Simulation summary

formula; system; functional; remark; result
amorphous carbon hydrogenated to 36 at.% H (model composition C96H54); one H2 molecule, energetically preferred site in one glass model, centered 2.8 Å from the nearest atom of the unperturbed network, closest approach H–H at 2.56 Å; r²SCAN on r²SCAN+rVV10 geometries; "not checked against measurements; the glass is a bond-switching model"; solution energy (from the free gas, negative if bound) -0.03 eV
amorphous In-Ga-O with In:Ga = 3:1; "O atom (bonded to 2 In and 1 Ga; 3.55 Å from the defect) at an O vacancy (charge 0; the missing O was bonded to 3 In; nearest metals In at 1.8 Å, In at 2.2 Å, In at 2.3 Å, In at 2.8 Å and Ga at 3.8 Å)"; r2SCAN; "not checked against measurements; a learned potential made the glass; with the core hole its sign may differ"; "initial-state O 1s binding-energy shift (relative to its element's mean in the defect-free film) 0.17 eV; initial-state O 1s binding-energy shift (relative to the same atom without the defect) 0.09 eV"